Computed values

formula	case	theory	∠(C–In–F)_max [deg]	θ_min(C–In–N) [deg]	∠(C–In–N)_max [deg]	∠F–In–N [deg]
gaseous InMeF(dmp)⁺	doublet, cation of: (3-dimethylaminopropyl)fluoro(methyl)indium	ωB97X-D3(BJ)	140	80	123	93